Q: What does DD-r2SCAN give for a H–Y defect pair (H<sub>i</sub>–Y<sub>Zr</sub>) in monoclinic ZrO<sub>2</sub> (lowest-energy configuration for each charge state) (remark: not checked against measurements)?
A: The lowest principal value of the elastic dipole (positive if it expands the crystal) (charge 0) is 4.4 eV, the middle principal value of the elastic dipole (positive if it expands the crystal) (charge 0) is 8.8 eV and the highest principal value of the elastic dipole (positive if it expands the crystal) (charge 0) is 13.9 eV.

Task: estimate the harmonic transition-state theory on rev-vdW-DF2 result for the reaction AlH2(iPr-amd)* → AlH(iPr-amd)* + H* on Al/Cu-terminated θ-CuAl2(101) (iPr-amd: N,N'-diisopropylacetamidinate) (remark: this method missed its lab check on barriers).
Answer: log10 of the forward rate constant in s⁻¹ (200 °C) 11.0, log10 of the forward rate constant in s⁻¹ (300 °C) 11.5, log10 of the forward rate constant in s⁻¹ (400 °C) 11.8, log10 of the backward rate constant in s⁻¹ (300 °C, per site at unit coverages) 7.7 and log10 of the reaction probability per collision from the gas (300 °C) 0.0

Q: What does rev-vdW-DF2 give for diffusion of C toward the bulk at the stepped Rh(211) surface (1.4 C nm⁻², initial state: lowest-energy site ≤ 2.15 Å deep, final state: lowest-energy site 2.15–4.3 Å deep) (remark: this method missed its lab check)?
A: The overall barrier (without zero-point energy) is 2.06 eV, the zero-point correction to the barrier is 0 eV and the rate prefactor (300 °C) is 6.4e+12 s⁻¹.

Task: estimate the DFT (r2SCAN) result for a Si–Mg defect pair (Si<sub>C</sub>–Mg<sub>Si</sub>) in 4H-SiC in #186 (carbon and silicon sites both quasi-cubic, net magnetic moments of 1 and 0 μB for charge states +1 and 0 respectively, charge state +1 in a metastable configuration) (remark: one charge is never the lowest (negative U); from an extrapolated curve; such barriers missed their lab check, and real ones can be far lower).
Answer: classical capture barrier from the configuration-coordinate curves (hole capture at charge 0) 0.00 eV